Calculations on orthorhombic Ga2GeO5 (Pnnm) with r²SCAN yield a net moment of 0.00 μB/atom.

With rev-vdW-DF2, we obtain for rhombohedral HgSbAs (R3m) a net moment of 0.00 μB/atom.

With r2SCAN+rVV10, we obtain for hexagonal CdAl12O19 (cadmium aluminum oxide) (P63/mmc) a net moment of 0.00 μB/atom.

Calculations on calcite-type InBO3 with HSE yield a net moment of 0.00 μB/atom.

With vdW-DF3-opt2, we obtain for monoclinic NbTe2 (C2/m) a net moment of 0.00 μB/atom.

With r²SCAN, we obtain for Fe6Ga2B (Fm-3m) a net moment of 1.62 μB/atom.

With HSE, we obtain for stannite-type CuZn2InS4 a net moment of 0.00 μB/atom.

Calculations on triclinic RbAu(SO4)2 (P-1) with HSE06+D3 yield a net moment of 0.00 μB/atom.

With r²SCAN, we obtain for orthorhombic Ca3MgH2 (calcium magnesium hydride) (Cmcm) (remark: the magnetic order is undecided) a net moment of 0.03 μB/atom.

Calculations on Ta6Co7 μ phase with r²SCAN yield a net moment of 0.00 μB/atom.

Calculations on beta-Al2TiO5 (Cmcm) with PBE0 yield a net moment of 0.00 μB/atom.

With r2SCAN+rVV10, we obtain for geikielite (MgTiO3) a net moment of 0.00 μB/atom.

With r2SCAN+rVV10, we obtain for tetragonal CuIn3P2Te2 (P-4m2) a net moment of 0.00 μB/atom.

With r2SCAN+U, we obtain for ceria (CeO2) (Fm-3m) a net moment of 0.00 μB/atom.

With r2SCAN+rVV10, we obtain for triclinic SbTeSe3 (P-1) a net moment of 0.00 μB/atom.

Calculations on orthorhombic TaTe3 (tantalum telluride) (Cmcm) with r2SCAN+rVV10 yield a net moment of 0.00 μB/atom.

With r2SCAN+U, we obtain for La2MgTiO6 (P21/c) a net moment of 0.00 μB/atom.

Calculations on Na2GeS3 (P21/c) with r²SCAN yield a net moment of 0.00 μB/atom.

With r²SCAN, we obtain for huebnerite MnWO4 a net moment of 0.00 μB/atom.

With r2SCAN+U, we obtain for NaCaMnTiSi2O8F (P21/c) a net moment of 0.00 μB/atom.

Calculations on orthorhombic Cs2AgNbS4 (cesium silver niobium sulfide) (Fddd) with HSEsol yield a net moment of 0.00 μB/atom.

With revTPSS, we obtain for hexagonal Ta2V3Si (tantalum vanadium silicide) (P63/mmc) a net moment of 0.00 μB/atom.

Calculations on NaPd2Tl3 (Cmcm) with r²SCAN yield a net moment of 0.00 μB/atom.

Calculations on hexagonal Sm-Cd-Ga compound SmCdGa (P-62m) with r²SCAN (remark: 4f moments left out) yield a net moment of 0.00 μB/atom.